Calculated properties

Crystal  Space group  System  Theory  Remark  Result
AlN(101̄0) with one OH on each top Al and one H on each top N, after 1.1 OH per nm² are replaced by Br  -  surface unit cell of 0.93 nm²  r2SCAN+rVV10  the starting surface has a lower form  mean Bader charge (added Br bonded to 1 Al) -0.80 e; mean Br-Al bond length (added Br bonded to 1 Al) 2.325 Å
α-AlF₃(011̄2), five-coordinated site  -  ligand transfer F* + SiCl4 → Cl* + SiFCl3, which hands Cl to a top Al atom (originally bonded to 5 F; already with 1 Cl in place of as many F), surface unit cell of 1.92 nm²  RPBE//r2SCAN+rVV10  not checked against measurements; other bonds change too  reaction energy (from the separated reactants to the adsorbed products, before desorption) 1.39 eV
reaction Sc(MeCp)3(g) + SiHCl3(g) → ScSi(s) + 3 cyclo[C(CH2)CHCHCHCH](g) + 1/2 H2(g) + 3 HCl(g)  -  -  r2SCAN+rVV10//rev-vdW-DF2  this method missed its lab check, putting depositions too far uphill  electronic reaction energy 8.65 eV; reaction free energy with each gas at 1 bar (200 °C) 5.04 eV; reaction free energy with each gas at 1 bar (300 °C) 4.40 eV; reaction free energy with each gas at 1 bar (400 °C) 3.75 eV
an extra Cl atom in amorphous W64B20N16  -  in one cell, at the highest saddle of the easiest endless path, with nearby atoms W 2.22, W 2.27, W 2.31, W 2.44, N 2.53, N 2.55, W 2.57 Å away, without zero-point energy  RPBE on rescaled r2SCAN geometries  not checked against measurements; an unconverged hop may be higher; for H in metallic glasses such barriers are mostly above the measured ones; a learned potential made the glass  activation energy of permeation (per atom, from Cl2 gas) 5.88 eV
the reaction Al(N(CH3)2)(EtCp)* → Al(EtCp)* + N(CH3)2* on Al-terminated NiAl(100)  -  -  optB88-vdW//rev-vdW-DF2  this method puts whole depositions too far uphill; an adsorbate's ring lies on the surface, and has nearly left its metal  reaction energy (each species adsorbed separately) 0.15 eV
a-In-Zn-O (cation ratio In:Zn = 1:2)  -  O atom (bonded to 1 In and 3 Zn; 3.18 Å from the defect) at an O vacancy (charge +2; the missing O was bonded to 1 In and 3 Zn; nearest metals Zn at 2.5 Å, In at 2.8 Å, Zn at 2.9 Å, Zn at 3.0 Å and Zn at 3.1 Å)  DFT-r2SCAN  such values missed their lab check; a learned potential made the glass  quadrupole coupling C_Q of ¹⁷O 2.97 MHz; field-gradient asymmetry η 0.70
polar orthorhombic Hf₀.₅Zr₀.₅O₂ (space group Pca2₁)  -  biaxially strained (-1%) (101) film, single Hf₁₆Zr₁₆O₆₄ SQS, coherent polarization reversal, O-crossing path through Pbcm (cation planes traversed)  r2SCAN+rVV10  -  mean travel of the anions relative to the cations 0.675 Å; effective charge of an anion over its travel -2.03 e
regular Si–O bond in the interfacial region of SiO₂ on Si(001)  -  0.7 Å into the amorphous SiO2 from interface 1, total charge 0, reaction: among the atoms of Si-O + HF, a step that breaks F-H and forms Si-F and O-H  HSE06 + transition-state theory with a kT/h prefactor  one path at one site in one model; a more direct path may be much lower; the reactants have a lower arrangement; not checked against measurements  log10 of the zero-point-corrected forward rate per second (at 125 °C) 2.5; log10 of the zero-point-corrected forward rate per second (at 400 °C) 7.0
HfO2  Pca21  Si on Hf's site next to Si on Hf's site, charge +1, spin 1/2, about C1 symmetry, nucleus: Hf with 7 O at 2.04 to 2.32 Å, 2.32 Å from the atom with the most spin  DFT-HSE06  a lower, rearranged state exists; the electron may be partly the host's own; the isotropic part lacks core polarization  principal ¹⁷⁷Hf hyperfine value (smallest in size) -9.87 MHz; principal ¹⁷⁷Hf hyperfine value (middle in size) -10.3 MHz; principal ¹⁷⁷Hf hyperfine value (largest in size) -11.6 MHz
gaseous GaH3(thf)  -  name: trihydrido(tetrahydrofuran)gallium  G0W0@ωB97X-D3(BJ)//ωB97X-D3(BJ)  not checked against measurements  binding energy of occupied level 14 (counted from the highest, with levels of like energy grouped) 24.7 eV; binding energy of occupied level 15 (counted from the highest, with levels of like energy grouped) 24.9 eV; binding energy of occupied level 16 (counted from the highest, with levels of like energy grouped) 25.7 eV; binding energy of occupied level 17 (counted from the highest, with levels of like energy grouped) 33.1 eV
ClF₃ adsorption on fluorinated bixbyite In₂O₃(111), bridging F coverage 3.4 nm⁻²  -  adsorbed without dissociation, 0.56/nm²  ωB97M-V//r2SCAN+rVV10  not checked against measurements; partly dissociated, with a bond stretched by over 18%; at best metastable, as a reacted form is lower in r2SCAN+rVV10  adsorption energy (negative if bound) -1.13 eV
6-cation-layer unsupported (101) slab of anatase TiO₂ (space group I41/amd)  -  2×1 cell, bare, doped with 1 N for O and 1 F for O per 39 Å² cell, dopants in the second cation layer  one-shot HSE06 on r2SCAN+rVV10 orbitals and geometries  not checked against measurements; one-shot gaps come out too wide in this compound; the k-mesh can miss a band edge  electron affinity (face near the dopants) 4.06 eV; electron affinity (far face) 4.26 eV; calculated band gap (counting any surface states) 3.52 eV
Σ11 (332)[1-10] symmetric tilt grain boundary in bcc Mo  -  uniaxial tension normal to the boundary at 0 K, in-plane lattice fixed, 38-site bicrystal, narrowest width 4.5 Å, boundary spacing 13 Å, 450 eV plane-wave cutoff, strain relative to the clean bicrystal's length  DFT-r2SCAN  -  distance between the Mo-Mo neighbours that the load stretches most (at the highest stress) 3.20 Å; radius of the largest void, to the nearest nucleus (at the highest stress) 2.4 Å; largest lateral slip between neighbouring atoms (at the highest stress) 0.1 Å
pseudomorphic Si0.5Ge0.5 on Si(001)  -  Si atom (bonded to 2 Si at 2.41 to 2.47 Å and 1 Ge at 2.58 Å; 1.7 Å from the defect's centre; 0.5 Å into the Si from the interface) at a Si vacancy (charge -2; 0.7 Å into the Si0.5Ge0.5 from the interface) in a stack  HSE06 ΔSCF  atoms' shifts narrowly missed their lab check; one small model of the interface; the frozen core made Si's shifts 12% too large in test molecules; includes this model's interface dipole  core-level Si 2p binding-energy shift (relative to the mean line inside the Si0.5Ge0.5 without the defect) -0.08 eV
IGZO  R3m  Pt(Zn), ordered model, q = +2, spin moment 2 μB, without phonon-carrier scattering, n_def = 1×10²⁰ cm⁻³  PBEsol (partly with r2SCAN force constants) + T-matrix and Boltzmann transport  the same calculation in r2SCAN missed its lab check on dopants that give free carriers; the defect's scattering is probably a little low; leaves out scattering by the defect's spin or reorientation; the real, disordered material conducts heat much less well  mean phonon-defect scattering rate from the force-constant change alone (0.5 THz) 0.17 ns⁻¹; mean phonon-defect scattering rate from the force-constant change alone (1 THz) 4.4 ns⁻¹; mean phonon-defect scattering rate from the force-constant change alone (1.5 THz) 100 ns⁻¹
gas-phase reaction Ru(C2H5)Cp(CO)2 + Si(OH)(OSiH3)3 → Ru(C2H5)(OH)(CO)2 + Si(OSiH3)3(cyclo[CHCHCHCHCH])  -  second reactant: a molecular model of a lone silanol; surface modeled: silica  ωB97M-V//ωB97X-D3(BJ)  not checked against measurements; another of the model's groups binds in the highest saddle, which may lie too low  transition-state enthalpy at 298 K (relative to the separated reactants, singlet path, step 2 of 2) 171.2 kJ/mol